Calculated properties

crystal, space group, case, method, remark, result
wurtzite AlN, P63mc, "B on Al's site next to Sc on Al's site, charge +1, spin 1/2, about Cs symmetry, nucleus: N with 1 B at 1.48 Å, 2 Al at 1.93 Å and 1 Sc at 2.12 Å, 3.25 Å from the atom with the most spin", r²SCAN on HSE06 geometries, -, ¹⁴N quadrupole coupling constant e²qQ/h 1.07 MHz; spin density integrated over the atom's Voronoi cell 0.025 electrons
rock salt ZnO with Se on 4.17% of the anion sites, -, "Zn48O46Se2 supercell, zero stress", DFT (r2SCAN), the same calculation in r2SCAN+rVV10 missed its lab check, E − Ewz 266.1 meV per formula unit
strained H:Si(001)-2×1 (ε∥ = −1.5%), -, "neutral In atom on Si's site, A_cell = 2.29 nm²", r²SCAN+rVV10, this method missed its lab check, "segregation energy from the ninth atomic layer to the top atomic layer (negative if favourable) -0.43 eV; ΔE_seg, 9th-to-2nd-layer, negative = favorable -0.21 eV; segregation energy, ninth to third atomic layer between the dimer rows, negative values favorable -0.41 eV; segregation energy, ninth to third atomic layer beneath a dimer row, negative values favorable 0.09 eV; segregation energy L9 → L4 (between dimer rows), negative if segregation is favoured -0.27 eV; energy to move the atom from the ninth to the fourth atomic layer below a dimer row, negative if favourable 0.26 eV"
bixbyite In2O3, Ia-3, "N on O's site next to a vacancy of In, charge 0, C1 symmetry", PBEsol at r²SCAN's lattice, -, N–O bond length at the defect 1.236 Å